DFT results

Task: estimate the optB88-vdW result for molybdenum disilicide (Pnma) (remark: doubtful: it includes the strain energy of another functional's geometry).
Answer: enthalpy of formation -0.4 eV per atom
In experiments on MoSi2 (tetragonal, I4/mmm), the formation enthalpy is -131.9 kJ/mol.

Q: What does DFT-r2SCAN give for discandium carbide (P-3m1)?
A: The enthalpy of formation is -0.6 eV per atom.

Q: What does DFT-r2SCAN give for AcCd2BiO6 (R3)?
A: The enthalpy of formation is -1.8 eV per atom.

Task: estimate the WC result for KHg2PSe4 (I222) (remark: doubtful: it includes the strain energy of another functional's geometry).
Answer: enthalpy of formation -0.3 eV per atom